DFT results

* PdRhF6 (space group P21/c): r2SCAN and HSE06 high-frequency dielectric constant 4.83, lattice contribution to the permittivity ε<sub>latt</sub> 2.30, index of refraction (n) 2.20, linear birefringence 0.226, sub-bandgap reflectance 0.140, optical polarizability 13.4 Å³ per formula unit